HSE03 run on hexagonal Li3P (space group P6_3/mmc), (0001)-plane biaxial strain: +2% finished: calculated band gap = 1.25 eV
PBE+D3(BJ) run on rhombohedral AlGaSe2Te (space group R3m) finished: calculated band gap = 0.00 eV
DFT-PBEsol run on rhombohedral WSTe (space group R3m), biaxially strained by +1% in the (0001) plane, cell otherwise fixed finished: calculated band gap = 0.44 eV
GW (G₀W₀@PBE) run on cubic perovskite NaNbO3 finished: calculated band gap = 2.50 eV; vs experiment: optical gap 3.29 eV (cubic, powder, polymerised gel synthesis, UV-visible absorption)
DFT (LDA) run on orthorhombic BN (space group Fmm2), biaxially strained by +4.5% in the (010) plane, cell otherwise fixed finished: calculated band gap = 2.95 eV; vs experiment: unstrained BN (hexagonal, P63/mmc): band gap 6.0 eV (direct)
DFT-PBE run on GeSiC2 (space group R3m), -1% biaxial strain in the (11-20) plane finished: calculated band gap = 1.33 eV
DFT-HSE06 run on trigonal CaZnAsI (space group P3m1) finished: calculated band gap = 0.53 eV
TASK run on TiSnS4 (space group P-3m1), at 1 GPa finished: calculated band gap = 0.62 eV